Simulation summary

| formula | symmetry | functional | r2SCAN resistivity of a square wire of width 8 nm at 300 K [μΩ cm] |
|---|---|---|---|
| Ni2BeZn2 | I4/mmm, no. 139 | r2SCAN | 15.6 |
| Ca3AlN | Pm-3m, no. 221 | r2SCAN | 32.3 |
| BaRh2GeAs | I4mm | r2SCAN | 52.4 |
| Hf2CS MAX phase | - | r2SCAN | 36.4 |
| Pd5Cu2In | P4/mmm, no. 123 | r2SCAN | 22.3 |
| KAlGe | P4/nmm, no. 129 | r2SCAN | 99.3 |
| PdBi2 | I4/mmm, no. 139 | r2SCAN | 49.1 |
| Nb2GaSb3 | P-4m2 | r2SCAN | 108.0 |
| PtAu | P4/mmm, no. 123 | r2SCAN | 12.7 |
| YGaAl | P-6m2, no. 187 | r2SCAN | 32.2 |
| AcTcSi | P4/nmm, no. 129 | r2SCAN | 94.8 |
| La4PSe3 | Pm-3m, no. 221 | r2SCAN | 35.5 |
| MgIn2 | P-3m1, no. 164 | r2SCAN | 18.2 |
| CaPdAl | Cmcm, no. 63 | r2SCAN | 16.3 |
| Zr2SnC MAX phase | P63/mmc | r2SCAN | 25.7 |
| Hf2PTe | P63/mmc | r2SCAN | 40.4 |
| Ti2W4Tc | I4/mmm, no. 139 | r2SCAN | 17.9 |
| Ni2Al2Ge | P-3m1, no. 164 | r2SCAN | 17.4 |
| Nb2SnB | P6_3/mmc, no. 194 | r2SCAN | 31.8 |
| Li2PtH3 | Immm, no. 71 | r2SCAN | 7.7 |
| LiMg2Ag | Fm-3m, no. 225 | r2SCAN | 15.6 |
| AcPt2Be2C | I4/mmm, no. 139 | r2SCAN | 19.7 |
| Sc2B3H | R-3m, no. 166 | r2SCAN | 25.4 |
| Li3Pt2H3 | I4/mmm | r2SCAN | 18.2 |
| V2IrBe3 | R-3m, no. 166 | r2SCAN | 30.9 |
| NiAs-type scandium monotelluride | P6_3/mmc, no. 194 | r2SCAN | 38.4 |
| SrIrSi | P4/nmm, no. 129 | r2SCAN | 31.5 |
| ScHfOs2 | Fm-3m | r2SCAN | 15.0 |
| La2Ni2I | P2_1/m, no. 11 | r2SCAN | 121.7 |
| SrIrN | P4_2/mmc, no. 131 | r2SCAN | 5.4 |
| CaIrGeH | P4/nmm, no. 129 | r2SCAN | 45.9 |
| RbPtAs | P2_13, no. 198 | r2SCAN | 79.2 |